Computed values

excess bromine atom in a-Ti37Al27C36, in one cell, at the highest saddle of the easiest endless path, with nearby atoms Al 2.35, Ti 2.44, Al 2.60, Ti 2.64, Al 2.69 Å away by DFT (r2SCAN) (remark: a learned potential made the glass; no mode is imaginary here, as the unstable one also moves the host) => frequency of the lowest of three localized Br vibrations with the host held fixed 114 cm⁻¹, middle of the three Br normal-mode frequencies in a rigid host 140 cm⁻¹, ω_max of the three Br vibrational modes in the frozen-host approximation 229 cm⁻¹
gas-phase Nb(CH3O)5 + OH abstraction product complex before separation into Nb(CH3O)4(HCHO) and H2O, doublet by ωB97M-V//ωB97X-D3(BJ) (remark: not checked against measurements) => H − H(separated reactants) at 298 K -148.7 kJ/mol
isolated Ru adatom at the A step of stepped Ru(0001), the step having a square microfacet and Co in every third edge site by r2SCAN+rVV10 (remark: this method missed its lab check on barriers; functionals disagree on its spin; the added element's arrangement is assumed) => diffusion barrier for hops on the terrace above the step 0.608 eV, E_a for step descent by hopping (initial state at the upper step edge) 0.889 eV, ES barrier for descent by hopping, E_saddle(step) − E_saddle(terrace) 0.547 eV, energy barrier for an adatom at the upper step edge to descend by exchange with a step-edge atom 0.451 eV, ES barrier for descent by exchange, E_saddle(step) − E_saddle(terrace) 0.108 eV
CoCl2(10-14) with a single extra CoCl2 formula unit, ligand transfer Cl* + H(Me2amd) → Me2amd* + HCl (Me2amd = N,N'-dimethylacetamidinate), which hands Me2amd to the added Co atom (originally bonded to 4 Cl), 1.49 nm² cell by HSE06-D3(BJ)//r2SCAN+rVV10 (remark: r2SCAN+rVV10 missed its lab check on barriers) => activation energy E_a, referenced to the adsorbed state 1.72 eV, relative energy of the transition state, with the separated reactants as zero -0.49 eV, energy barrier of the back reaction from the adsorbed products 0.40 eV, effective barrier including desorption, defined as the largest rise from any state to a later state 1.91 eV
amorphous indium-gallium oxide (3:1 In:Ga), Ga atom (neighbours O at 1.87, 1.93, 1.96 and 1.96 Å; H at 1.73 Å; nearest metal Ga at 3.03 Å; 1.72 Å from the defect) at interstitial H (charge -1; as H on metal; nearest metals Ga at 1.7 Å, In at 2.3 Å, Ga at 2.9 Å, Ga at 3.2 Å and In at 3.3 Å) by r2SCAN ΔSCF (remark: not checked against measurements; a learned potential made the glass; usually not the lowest form at this charge; without the cell's charged background, about 0.2 eV higher per unit of positive charge) => Ga 2p core-level shift (CLS) from the mean Ga binding energy in the pristine film -0.61 eV
Si2N2O (space group Cmc21), B on Si's site next to N on O's site, charge +1, spin 1/2, about C1 symmetry, nucleus: B with 3 N at 1.47 to 1.48 Å, part of the defect, 3.42 Å from the atom with the most spin by DD-PBE0 on HSE06 geometries => isotropic ¹¹B hyperfine coupling constant -0.02 MHz, dipolar hyperfine coupling T of ¹¹B (A∥ = a_iso + 2T) 0.54 MHz, e²qQ/h for ¹¹B 3.39 MHz, net unpaired spin inside the atomic Voronoi polyhedron 0.000 electrons
a-GeSe2, one N2 molecule, at one cell's bottleneck, centred 2.4 Å from the nearest atom of the undisturbed glass, closest contact N to Se 2.90 Å by r2SCAN on r2SCAN+rVV10 geometries (remark: not checked against measurements; a learned potential made the glass; the top is approximate, as no saddle converged) => activation energy of permeability (peak of the lowest-barrier path across the glass, gas-phase reference) 1.13 eV
orthorhombic Ni2Si (space group Pnma, orthorhombic), chromium incorporated on the nickel sublattice, the lowest of the inequivalent sites by PBEsol on r2SCAN geometries => atomic magnetic moment of chromium 1.72 μB
amorphous InGaZnO4, O atom (bonded to 2 In and 1 Ga; 3.54 Å from the defect) at an O vacancy holding one H (charge -1; as H on metal; the missing O was bonded to 2 Ga and 1 Zn; nearest metals Ga at 1.4 Å, Zn at 1.9 Å, Ga at 2.3 Å, Ga at 3.0 Å and Zn at 3.4 Å) by DFT (r2SCAN) (remark: such values missed their lab check; a learned potential made the glass; it may ionize in a larger cell; metals trap two of the electrons, and in HSE06 such forms are almost never as stable as charge +1) => ¹⁷O quadrupolar coupling constant C_Q 4.49 MHz, asymmetry parameter of the nuclear quadrupole interaction 0.19
wurtzite AlN (space group P6_3mc, hexagonal), boron incorporated on the aluminum sublattice adjacent to yttrium incorporated on the aluminum sublattice, charge +1, spin 1/2, about Cs symmetry, nucleus: Y with 5 N at 2.15 to 2.96 Å, part of the defect, 2.96 Å from the atom with the most spin by hybrid DFT (HSE06) => net unpaired spin inside the atomic Voronoi polyhedron 0.000 electrons, PAW-sphere p spin population of the atom 0.001 electrons, d-orbital spin population in the atom's PAW sphere -0.001 electrons, f-projected spin magnetization within the atom's PAW sphere 0.001 electrons
monoclinic HfO2 (space group P21/c), Mg on Hf's site, charge +1, 1 unpaired electron, no free-carrier scattering, 1e20 defects/cm³, averaged over directions by r2SCAN + T-matrix and Boltzmann transport (remark: this method missed its lab check on dopants that give free carriers; leaves out scattering by the defect's spin or reorientation; the host's anharmonic force constants fit less well than usual; rough, as a distortion around the defect is nearly unstable) => lattice thermal conductivity at 300 K with defect scattering from the mass difference only 12.2 W/m-K
wurtzite GaN (space group P6_3mc, hexagonal), lead incorporated on the gallium sublattice, charge -1, no free-carrier scattering, 1e20 defects/cm³, 300 K, relaxation-time approximation by HSE06 (partly with r2SCAN force constants) + T-matrix and Boltzmann transport (remark: the same calculation in r2SCAN missed its lab check on dopants that give free carriers; the defect's scattering is probably a little low) => phonon frequency at 50% cumulative lattice thermal conductivity 3.2 THz, cutoff phonon mean free path for 50% accumulation of κ_lat 100 nm